crystal; space group; system; method; remark; result
amorphous oxide of Ga and Zn in the atomic ratio 5:1; -; "O atom (of a hydroxyl; neighbours Ga at 1.88 Å (which has 4 O), Ga at 1.91 Å (5 O); H at 0.997 Å; 1.0 Å from the defect) at interstitial H (charge +1; as a hydroxyl; nearest metals Ga at 2.5 Å, Ga at 2.6 Å, Ga at 2.6 Å, Ga at 2.7 Å and Ga at 3.3 Å)"; r2SCAN ΔSCF; "a learned potential made the glass; includes a lasting rearrangement of the glass; without the cell's charged background, about 0.2 eV higher per unit of positive charge"; O 1s core-level shift (CLS) from the mean O binding energy in the pristine film 1.03 eV
monoclinic HfO2; P21/c; Sr on Hf's site next to interstitial Cu, charge -1, atom: O with 2 Hf at 2.00 to 2.11 Å, 1 Cu at 2.05 Å and 1 Sr at 2.35 Å, 2.1 Å from the defect; HSE06 ΔSCF on r2SCAN geometries; such values missed their lab check; "O 1s BE shift referenced to the same crystallographic site in the pristine host -0.50 eV; O 1s binding energy minus its site-averaged value in the defect-free lattice -0.76 eV"
α-cristobalite SiO₂(101) surface with 4.9 single silanol groups per nm²; -; "O atom (in H5O3Si2; bonded to O and Si; accepting an H bond from O) of the adsorbed product of the step O-SiH2(SiH3)* + O3 → O-SiH(SiH3)(OOOH)* (earlier: Si3H8 binds at O-H and loses SiH3 as SiH4), coverage = 0.61/nm2"; r2SCAN ΔSCF on r2SCAN+rVV10 geometries; "not checked against measurements; the product may have lower forms; less sure, as electrons probably drifted into a level that the hole pulls down"; "O 1s core-level shift with respect to O bound to another O in gaseous O₃ -3.26 eV; final-state relaxation contribution to the O 1s chemical shift referenced to O bonded to O in the free O₃ molecule -1.83 eV"
a-InGaZnO (In:Ga:Zn = 3:2:1); -; "O atom (neighbours In at 2.06 Å (which has 4 O), In at 2.21 Å (5 O), In at 2.21 Å (6 O), In at 2.37 Å (6 O); 2.76 Å from the defect) at an O vacancy (charge +2; the missing O was bonded to 4 In; nearest metals In at 2.2 Å, In at 2.4 Å, In at 2.5 Å, In at 2.5 Å and In at 3.0 Å)"; r2SCAN ΔSCF; "not checked against measurements; a learned potential made the glass; without the cell's charged background, about 0.2 eV higher per unit of positive charge"; O 1s core-level shift (CLS) from the mean O binding energy in the pristine film 0.50 eV